First-principles data

a collision-limit estimate on CCSD(T)//PBE0-D3(BJ) gives the gas-phase reaction BCl2(StBu) → BCl2 + StBu (remark: not checked against measurements) a log10 of an upper bound on the high-pressure rate constant in s⁻¹ (200 °C) of -27.2, a log10 of an upper bound on the high-pressure rate constant in s⁻¹ (300 °C) of -19.0 and a log10 of an upper bound on the high-pressure rate constant in s⁻¹ (400 °C) of -13.3.

a collision-limit estimate on ωB97M-V//PBE0-D3(BJ) gives the gas-phase reaction SiF3(NHMe) → SiF3 + NHMe (remark: not checked against measurements) a log10 of an upper bound on the high-pressure rate constant in s⁻¹ (200 °C) of -33.4, a log10 of an upper bound on the high-pressure rate constant in s⁻¹ (300 °C) of -24.3 and a log10 of an upper bound on the high-pressure rate constant in s⁻¹ (400 °C) of -17.9.

a collision-limit estimate on PBE0-D3(BJ) gives the gas-phase reaction Te(NiPr2)2 → Te(NiPr2) + NiPr2 (remark: not checked against measurements) a log10 of an upper bound on the high-pressure rate constant in s⁻¹ (200 °C) of 3.8, a log10 of an upper bound on the high-pressure rate constant in s⁻¹ (300 °C) of 6.8 and a log10 of an upper bound on the high-pressure rate constant in s⁻¹ (400 °C) of 8.9.

a collision-limit estimate on PBE0-D3(BJ) predicts that the gas-phase reaction BBr3(NCMe) → BBr3 + MeCN (NCMe: acetonitrile) (remark: not checked against measurements) has a log10 of an upper bound on the high-pressure rate constant in s⁻¹ (200 °C) of 12.0 and a log10 of an upper bound on the high-pressure rate constant in s⁻¹ (300 °C) of 13.1.

a collision-limit estimate on ωB97M-V//PBE0-D3(BJ) predicts that the gas-phase reaction MoOBr3 → MoOBr2 + Br (remark: not checked against measurements) has a log10 of an upper bound on the high-pressure rate constant in s⁻¹ (200 °C) of -10.5, a log10 of an upper bound on the high-pressure rate constant in s⁻¹ (300 °C) of -5.8 and a log10 of an upper bound on the high-pressure rate constant in s⁻¹ (400 °C) of -2.4.

a collision-limit estimate on PBE0-D3(BJ) gives the gas-phase reaction IrCp(CO)(thf) → IrCp(thf) + CO (thf: tetrahydrofuran) (remark: not checked against measurements) a log10 of an upper bound on the high-pressure rate constant in s⁻¹ (200 °C) of -13.0, a log10 of an upper bound on the high-pressure rate constant in s⁻¹ (300 °C) of -7.4 and a log10 of an upper bound on the high-pressure rate constant in s⁻¹ (400 °C) of -3.5.

a collision-limit estimate on r²SCAN-D4//PBE0-D3(BJ) gives the gas-phase reaction MoF5(hmds) → MoF5 + hmds (hmds: bis(trimethylsilyl)amido) (remark: not checked against measurements) a log10 of an upper bound on the high-pressure rate constant in s⁻¹ (200 °C) of -6.7, a log10 of an upper bound on the high-pressure rate constant in s⁻¹ (300 °C) of -1.7 and a log10 of an upper bound on the high-pressure rate constant in s⁻¹ (400 °C) of 1.7.

a collision-limit estimate on ωB97M(2)//PBE0-D3(BJ) gives the gas-phase reaction GaHCl2 → GaCl2 + H (remark: not checked against measurements) a log10 of an upper bound on the high-pressure rate constant in s⁻¹ (200 °C) of -19.4, a log10 of an upper bound on the high-pressure rate constant in s⁻¹ (300 °C) of -13.1 and a log10 of an upper bound on the high-pressure rate constant in s⁻¹ (400 °C) of -8.7.

a collision-limit estimate on r²SCAN-D4//PBE0-D3(BJ) gives the gas-phase reaction [Be(OEt)2]2 → 2 Be(OEt)2 (remark: not checked against measurements) a log10 of an upper bound on the high-pressure rate constant in s⁻¹ (200 °C) of -5.2, a log10 of an upper bound on the high-pressure rate constant in s⁻¹ (300 °C) of -0.6 and a log10 of an upper bound on the high-pressure rate constant in s⁻¹ (400 °C) of 2.5.

a collision-limit estimate on r²SCAN-D4//PBE0-D3(BJ) gives the gas-phase reaction [PbCl2]2 → 2 PbCl2 (remark: not checked against measurements) a log10 of an upper bound on the high-pressure rate constant in s⁻¹ (200 °C) of 4.2, a log10 of an upper bound on the high-pressure rate constant in s⁻¹ (300 °C) of 6.7 and a log10 of an upper bound on the high-pressure rate constant in s⁻¹ (400 °C) of 8.5.

a collision-limit estimate on r²SCAN-D4//PBE0-D3(BJ) predicts that the gas-phase reaction SeH(vinyl) → SeH + vinyl (remark: not checked against measurements) has a log10 of an upper bound on the high-pressure rate constant in s⁻¹ (200 °C) of -14.4, a log10 of an upper bound on the high-pressure rate constant in s⁻¹ (300 °C) of -8.8 and a log10 of an upper bound on the high-pressure rate constant in s⁻¹ (400 °C) of -4.9.

a collision-limit estimate on ωB97M-V//PBE0-D3(BJ) gives the gas-phase reaction P(NH2)3 → P(NH2)2 + NH2 (remark: not checked against measurements) a log10 of an upper bound on the high-pressure rate constant in s⁻¹ (200 °C) of -19.6, a log10 of an upper bound on the high-pressure rate constant in s⁻¹ (300 °C) of -12.9 and a log10 of an upper bound on the high-pressure rate constant in s⁻¹ (400 °C) of -8.2.

a collision-limit estimate on ωB97M(2)//PBE0-D3(BJ) gives the gas-phase reaction MgEtCl → MgCl + Et (remark: not checked against measurements) a log10 of an upper bound on the high-pressure rate constant in s⁻¹ (200 °C) of -7.2, a log10 of an upper bound on the high-pressure rate constant in s⁻¹ (300 °C) of -2.8 and a log10 of an upper bound on the high-pressure rate constant in s⁻¹ (400 °C) of 0.3.

a collision-limit estimate on r²SCAN-D4//PBE0-D3(BJ) predicts that the gas-phase reaction Zr(NH2)4 → Zr(NH2)3 + NH2 (remark: not checked against measurements) has a log10 of an upper bound on the high-pressure rate constant in s⁻¹ (200 °C) of -25.5, a log10 of an upper bound on the high-pressure rate constant in s⁻¹ (300 °C) of -18.0 and a log10 of an upper bound on the high-pressure rate constant in s⁻¹ (400 °C) of -12.7.

a collision-limit estimate on ωB97M(2)//PBE0-D3(BJ) gives the gas-phase reaction ZrCl(NH2)3 → ZrCl(NH2)2 + NH2 (remark: not checked against measurements) a log10 of an upper bound on the high-pressure rate constant in s⁻¹ (200 °C) of -27.8, a log10 of an upper bound on the high-pressure rate constant in s⁻¹ (300 °C) of -19.8 and a log10 of an upper bound on the high-pressure rate constant in s⁻¹ (400 °C) of -14.2.

a collision-limit estimate on PBE0-D3(BJ) gives the gas-phase reaction GaH2Cl → GaHCl + H (remark: not checked against measurements) a log10 of an upper bound on the high-pressure rate constant in s⁻¹ (200 °C) of -17.7, a log10 of an upper bound on the high-pressure rate constant in s⁻¹ (300 °C) of -11.7 and a log10 of an upper bound on the high-pressure rate constant in s⁻¹ (400 °C) of -7.4.

a collision-limit estimate on ωB97M(2)//PBE0-D3(BJ) predicts that the gas-phase reaction [Mg(SMe)2]2 → 2 Mg(SMe)2 (remark: not checked against measurements) has a log10 of an upper bound on the high-pressure rate constant in s⁻¹ (200 °C) of -2.9, a log10 of an upper bound on the high-pressure rate constant in s⁻¹ (300 °C) of 1.0 and a log10 of an upper bound on the high-pressure rate constant in s⁻¹ (400 °C) of 3.7.

a collision-limit estimate on ωB97M-V//PBE0-D3(BJ) predicts that the gas-phase reaction [Sc(OEt)3]2 → 2 Sc(OEt)3 (remark: not checked against measurements) has a log10 of an upper bound on the high-pressure rate constant in s⁻¹ (200 °C) of -6.6, a log10 of an upper bound on the high-pressure rate constant in s⁻¹ (300 °C) of -1.3 and a log10 of an upper bound on the high-pressure rate constant in s⁻¹ (400 °C) of 2.3.

a collision-limit estimate on r²SCAN-D4//PBE0-D3(BJ) gives the gas-phase reaction BMe2(SMe) → BMe2 + SMe (remark: not checked against measurements) a log10 of an upper bound on the high-pressure rate constant in s⁻¹ (200 °C) of -27.6, a log10 of an upper bound on the high-pressure rate constant in s⁻¹ (300 °C) of -19.5 and a log10 of an upper bound on the high-pressure rate constant in s⁻¹ (400 °C) of -13.8.

a collision-limit estimate on PBE0-D3(BJ) predicts that the gas-phase reaction GaMe(NMe2)2 → Ga(NMe2)2 + Me (remark: not checked against measurements) has a log10 of an upper bound on the high-pressure rate constant in s⁻¹ (200 °C) of -16.4, a log10 of an upper bound on the high-pressure rate constant in s⁻¹ (300 °C) of -10.4 and a log10 of an upper bound on the high-pressure rate constant in s⁻¹ (400 °C) of -6.2.

a collision-limit estimate on CCSD(T)//PBE0-D3(BJ) predicts that the gas-phase reaction Ca(NEt2)2 → Ca(NEt2) + NEt2 (remark: not checked against measurements) has a log10 of an upper bound on the high-pressure rate constant in s⁻¹ (200 °C) of -12.7, a log10 of an upper bound on the high-pressure rate constant in s⁻¹ (300 °C) of -7.1 and a log10 of an upper bound on the high-pressure rate constant in s⁻¹ (400 °C) of -3.2.

a collision-limit estimate on r²SCAN-D4//PBE0-D3(BJ) gives the gas-phase reaction Pt(CO)3(py) → Pt(CO)2(py) + CO (py: pyridine) (remark: not checked against measurements) a log10 of an upper bound on the high-pressure rate constant in s⁻¹ (200 °C) of 8.6, a log10 of an upper bound on the high-pressure rate constant in s⁻¹ (300 °C) of 10.2 and a log10 of an upper bound on the high-pressure rate constant in s⁻¹ (400 °C) of 11.3.

a collision-limit estimate on CCSD(T)//PBE0-D3(BJ) predicts that the gas-phase reaction SiMe3Cl → SiMe3 + Cl (remark: not checked against measurements) has a log10 of an upper bound on the high-pressure rate constant in s⁻¹ (200 °C) of -36.5, a log10 of an upper bound on the high-pressure rate constant in s⁻¹ (300 °C) of -27.2 and a log10 of an upper bound on the high-pressure rate constant in s⁻¹ (400 °C) of -20.6.

a collision-limit estimate on r²SCAN-D4//PBE0-D3(BJ) predicts that the gas-phase reaction LaCl2(OtBu) → LaCl2 + OtBu (remark: not checked against measurements) has a log10 of an upper bound on the high-pressure rate constant in s⁻¹ (200 °C) of -34.1, a log10 of an upper bound on the high-pressure rate constant in s⁻¹ (300 °C) of -24.8 and a log10 of an upper bound on the high-pressure rate constant in s⁻¹ (400 °C) of -18.3.